Calculated properties

We ran HSE06 on Os on In's site in bixbyite In2O3 (space group Ia-3) (charge +3, spin 1, on the In site with 6 O at a mean 2.19 Å, about C2 symmetry, nucleus: Os with 6 O at 1.85 to 2.08 Å, part of the defect and with the most spin) (remark: transition-metal guests' couplings missed their lab check; much of the isotropic part may be the PAW potential's error; the PAW potential made test molecules' isotropic parts too large; the orbital term is left out, and may be large; the isotropic part lacks core polarization; in a test radical the isotropic part was over 25% off the all-electron value) and found that its A_iso(¹⁸⁹Os) is -294 MHz. We ran DD-PBE0 on HSE06 geometries on substitutional Os on the Mg site in magnesium oxide (MgO) (charge +3, spin 3/2, about Oh symmetry, nucleus: Os with 6 O at 1.96 to 1.97 Å, part of the defect and with the most spin) (remark: transition-metal guests' couplings missed their lab check; much of the isotropic part may be the PAW potential's error; the PAW potential made test molecules' isotropic parts too large; the orbital term is left out, and may be large; the isotropic part lacks core polarization) and found that its A_iso(¹⁸⁹Os) is -394 MHz.